Computed values

Q: What does r2SCAN molecular dynamics give for the recoil ejection of O from the surface of initially bare Al(110), then modified (added O: 17.8 per nm²) (kick along the outward normal to the O atom, which has 2 O-Al bonds to the surface and is outermost, 0.90 nm² cell at 0 K, one trajectory after a recoil of 10.77 eV)?
A: The maximum restoring force on the O atom is 6.67 eV/Å, the height gained by the oxygen atom at the force maximum is 0.98 Å, the polar angle of the outgoing velocity as the O comes free is 14 deg, the kinetic energy of O parallel to the surface at the moment of escape is 0.04 eV, the kinetic energy of the substrate when O clears the surface is 0.72 eV and the maximum atomic displacement in the slab as the O atom clears the surface is 0.43 Å.